Simulation summary

With HSE06, we obtain for K2TaRuO6 [Fm-3m, #225] (remark: not the ground state) a largest spin moment on one atom of 2.046 μB.

Calculations on WHfMoO6 [P312, #149] with HISS yield a largest spin moment on one atom of 1.895 μB.

With r²SCAN, we obtain for CaCrF6 [R-3, #148] a largest spin moment on one atom of 1.724 μB.

With PBEsol+SOC, we obtain for EuOH [R-3m, #166] ((0001) in-plane biaxial strain of -1.5%) a largest spin moment on one atom of 6.019 μB and a largest orbital moment on one atom, in size of 0.853 μB.

Calculations on rhombohedral bismuth ferrite ((10-10) in-plane biaxial strain of -1%) with LDA yield a largest spin moment on one atom of 3.829 μB. Measurements on unstrained BiFeO3 (R3c) find an ordered moment of 3.8 μB (for Fe, approximate).

Calculations on Mn2As2O7 [C2/m] with HSE06 (remark: not the ground state) yield a largest spin moment on one atom of 4.444 μB.

With r²SCAN, we obtain for AgMnInS3 [P1, #1] a largest spin moment on one atom of 4.287 μB.

With GGA-PBEsol, we obtain for NaGdSe2 [R-3m] a largest spin moment on one atom of 6.936 μB.

Calculations on OsAlO4 [P2_1/c, #14] with HSEsol yield a largest spin moment on one atom of 0.555 μB.

With HSE06, we obtain for EuY2O4I [P4/mmm] a largest spin moment on one atom of 6.001 μB.

With PBEsol+U, we obtain for Li3UO4 [I4/mmm] (+3% uniaxial strain along [100]) a largest spin moment on one atom of 0.809 μB, an energy relative to the unstrained cell of 5.465 meV/atom and a uniaxial stress, positive in tension of 5.366 GPa.

Calculations on Ba2CuNiO4 [C2/m, #12] ((001) in-plane biaxial strain of -3%) with LDA+U yield a largest spin moment on one atom of 0.575 μB.